rock salt HfN / PW91 / density of states within about 0.4 eV of the Fermi level: 0.288 states/eV per atom
hexagonal WMo₂ReS₈ (P6̄m2), biaxial ε∥ = +1.2%, (0001) plane / PBE+D3(BJ) / density of states within about 0.4 eV of the Fermi level: 0.266 states/eV per atom / energy relative to the unstrained cell: 3.153 meV/atom / mean in-plane stress, positive in tension: 2.519 GPa
trigonal BiAsPI (P3m1) / PBEsol+D3 / density of states within about 0.4 eV of the Fermi level: 0.369 states/eV per atom
hexagonal FeNbAs₂Cl₂ (P6̄m2), spin polarisation off / r²SCAN / density of states within about 0.4 eV of the Fermi level: 0.512 states/eV per atom
orthorhombic SbOH (Fddd), under 9 GPa pressure / GGA-PBE / density of states within about 0.4 eV of the Fermi level: 0.253 states/eV per atom
orthorhombic TiMoS₅ (Pmn2₁), under 3 GPa pressure / RPBE / density of states within about 0.4 eV of the Fermi level: 0.567 states/eV per atom
cubic Zn₃S₄ (Fd3̄m), using the Co₃S₄ cell parameters / RPBE / density of states within about 0.4 eV of the Fermi level: 0.515 states/eV per atom
monoclinic Co₄NiSi₁₀ (C2/m), -2.4% uniaxial deformation along [010] / optB88-vdW / density of states within about 0.4 eV of the Fermi level: 0.299 states/eV per atom / energy relative to the unstrained cell: 4.330 meV/atom / uniaxial stress, positive in tension: -4.229 GPa
trigonal ZrTaNb₄N₆ (P3m1) / GGA-PBE / density of states within about 0.4 eV of the Fermi level: 0.246 states/eV per atom
monoclinic CdSnCu₂Se₄ (C2) / r²SCAN+D3(BJ) / density of states within about 0.4 eV of the Fermi level: 0.443 states/eV per atom
trigonal SrLa₂Hf₃O₉ (P3̄m1), using the SrLa₂Ti₃O₉ cell parameters / GGA-PBEsol / density of states within about 0.4 eV of the Fermi level: 0.334 states/eV per atom
monoclinic HfNbN₂ (Cm), +2% (001) biaxial strain, out-of-plane dimension fixed / r²SCAN / density of states within about 0.4 eV of the Fermi level: 0.338 states/eV per atom / energy relative to the unstrained cell: 18.25 meV/atom / mean in-plane stress, positive in tension: 12.75 GPa
hexagonal Nb₅N₆ (P6₃/mcm) / optB88-vdW (remark: doubtful) / density of states within about 0.4 eV of the Fermi level: 0.289 states/eV per atom
cubic Ag₃NO₄ (P4̄3n) / GGA-PBE (remark: doubtful) / density of states within about 0.4 eV of the Fermi level: 0.063 states/eV per atom
monoclinic Mo₂V₂S₇Se (Pm) / optB88-vdW / density of states within about 0.4 eV of the Fermi level: 0.336 states/eV per atom / spin polarisation near the Fermi level: -16.13 % / largest spin moment on one atom: 0.565 μB
Fe7NiB4 (Amm2), at 2.5 GPa / GGA-PBE / density of states within about 0.4 eV of the Fermi level: 0.757 states/eV per atom / spin polarisation near the Fermi level: -17.30 % / largest spin moment on one atom: 2.020 μB